Compound & Symmetry & System & Method & Result \\
\hline
MgIn8Ga6 & R-3 & - & r2SCAN & In 5s PDOS at E$_F$ (states/eV/In atom) 0.065; In 5p PDOS at E$_F$ (states/eV/In atom) 0.29; Ga 4s PDOS at E$_F$ (states/eV/Ga atom) 0.061; Ga 4p PDOS at E$_F$ (states/eV/Ga atom) 0.46 \\
monoclinic BiSr$_3$O$_6$ & P2$_1$/c & - & r2SCAN & bulk resistivity times mean free path along the axis where the product is largest 195 ×10⁻¹⁶ Ω m²; current spin polarisation P -100 % \\
tetragonal AuCuHf$_4$ & P4/mmm & - & r2SCAN & average partial charge on copper by Bader partitioning -1.24 e; average partial charge on gold by Bader partitioning -1.48 e \\
Rb3NaZn2H8 & P-3m1 & - & r2SCAN & sodium electric field gradient (V$_{zz}$) -0.103 ×10²¹ V/m²; η$_Q$(Na) 0.00; magnitude of C$_Q$(Na) 0.259 MHz; max. NQR freq. (Na) 0.129 MHz; zinc electric field gradient (V$_{zz}$) -3.58 ×10²¹ V/m²; η$_Q$(Zn) 0.00 \\
tetragonal NpPaRb$_2$O$_6$ & P4/mmm & - & r2SCAN & conduction-band effective mass 7.50 m_0 \\
monoclinic IrRh & C2/m & - & r2SCAN & formation energy 0.04 eV per atom \\
tetragonal GaCu$_2$BS$_4$ & I-4 & - & r2SCAN & electron density-of-states effective mass 0.91 m_0; effective density of states in the conduction band at room temperature 2.2e+19 cm^-3; E$_{CB2}$ − E$_{CB1}$ 0.01 eV; hole eff. mass 1.3 m_0; hole density-of-states effective mass 2.0 m_0; effective density of states in the valence band at room temperature 7.3e+19 cm^-3 \\
tetragonal MgMnSe$_2$O$_8$ & I-4m2 & - & r2SCAN+U & hole effective mass in the ab plane 6.6 m_0; hole effective mass along [001] 7.4 m_0 \\
tetragonal Pd$_2$YGeSi & P4/nmm & - & r2SCAN & Re ε$_r$ at 633 nm wavelength -9.1; ε″(633 nm) 12 \\
hexagonal Ni$_2$Sr$_2$AsP & P-6m2 & - & r2SCAN & bulk modulus under hydrostatic loading 77.6 GPa \\
PaCl4 & I41/amd & - & r2SCAN+rVV10 shifted to the HSE06 gap & direct-transition absorption onset at α = 1 × 10⁴ cm⁻¹ 3.41 eV; calculated absorption onset energy minus bandgap 0.37 eV; direct-transition absorption onset at α = 10 × 10⁴ cm⁻¹ 5.68 eV; optical absorption coefficient for vertical transitions at a wavelength of 589 nm 0.00 per μm; photovoltaic efficiency limit of a 0.5 μm film from direct optical transitions 1.4 % \\
monoclinic IrAg$_2$BaF$_8$ & P2/m & - & r2SCAN shifted to the HSE06 gap & calculated absorption onset energy minus bandgap 0.00 eV; direct-transition absorption onset at α = 10 × 10⁴ cm⁻¹ 2.34 eV; optical absorption coefficient for vertical transitions at a wavelength of 589 nm 2.9 per μm; photovoltaic efficiency limit of a 0.5 μm film from direct optical transitions 26.8 % \\
cubic InCuIrMg & F-43m & 193Ir Mössbauer spectroscopy & r2SCAN & δ(Ir) relative to metallic Ir 0.10 mm/s; Ir Mössbauer ΔE$_Q$ 0.00 mm/s \\
orthorhombic Al$_5$Ga$_3$Ca$_2$ & Ibam & - & r2SCAN & plasma frequency 3.82 eV; rms band velocity at the Fermi level 7.08 ×10⁵ m/s; bulk resistivity × electron mean free path 25.9 ×10⁻¹⁶ Ω m²; ω$_p$,min 2.55 eV; ω$_p$,max 4.64 eV; resistivity–mean free path product along the best axis 18.9 ×10⁻¹⁶ Ω m² \\
Sc5Zr5As6 & Amm2 & - & r2SCAN & plasma frequency 3.32 eV; rms band velocity at the Fermi level 4.21 ×10⁵ m/s; bulk resistivity × electron mean free path 20.5 ×10⁻¹⁶ Ω m²; ω$_p$,min 2.44 eV; ω$_p$,max 4.51 eV; resistivity–mean free path product along the best axis 12.8 ×10⁻¹⁶ Ω m² \\
orthorhombic PdRb$_2$S$_2$ & Immm & - & r2SCAN+rVV10 & magnitude of C$_Q$(S) 16.4 MHz; max. NQR freq. (S) 8.36 MHz \\